Calculated properties

DFT-r2SCAN predicts that triclinic Ag₂ScRuO₅ (P1, #1) has a ρ of 6.15 g cm⁻³, an energy above the convex hull of competing phases of 19 meV per atom, an atomisation energy per atom of 4.90 eV per atom and a total DOS at the Fermi energy of 0.17 per eV per atom.
DFT-r2SCAN gives monoclinic Ti₂NbAl₂ (P2₁/m, #11) a ΔE_f of -0.4 eV per atom.
r²SCAN+rVV10 predicts that orthorhombic ScNbF₇ (Imma, #74) has a largest site-resolved magnetic moment of 0.43 μ_B, a magnetization of 0.00 T and an energy by which FM order is favored over the best competing order of -1 meV per magnetic atom.
DFT-r2SCAN predicts that cubic LiMn₃ (Fm3̄m, #225) has an atomic volume of 15 Å³/atom.